Simulation summary

crystal	case	theory	remark	result
β-Si3N4(0001) slab terminated by 6.0 NH2 and 6.0 NH per square nanometer of surface	N atom (in C4H13N2Si; bonded to 2 H and Si; accepting an H bond from N) of the adsorbed product of the step N-SiH2(NHtBu)* + NH2 → N-SiH(NH2)(NHtBu)* + H (earlier: SiH2(NHtBu)2 binds at N-H and loses NHtBu as tBuNH2), 0.67 nm⁻² coverage	HSE06 ΔSCF on r2SCAN+rVV10 geometries	its lab check passed, but had no case like this; the product may have lower forms	N 1s core-level binding energy (CLBE, from the surface's pre-adsorption vacuum level, aligned to one measured peak) 402.78 eV; N 1s CLS relative to the substrate component 2.34 eV
amorphous SiO2 with 4.1 OH groups/nm²	N atom (in C6H18N3Sn; bonded to 2 C and Sn; one of 3 alike) of the adsorbed product of the step O-H* + Sn(NMe2)4 → O-Sn(NMe2)3* + HNMe2, 0.69 nm⁻² coverage	r2SCAN ΔSCF on r2SCAN+rVV10 geometries	its lab check passed, but had no case like this; one small patch, and a learned potential made the glass; the surface is metastable, as it has a lower form; the product may have lower forms	N 1s core-level binding energy (CLBE, from the surface's pre-adsorption vacuum level, aligned to one measured peak) 404.00 eV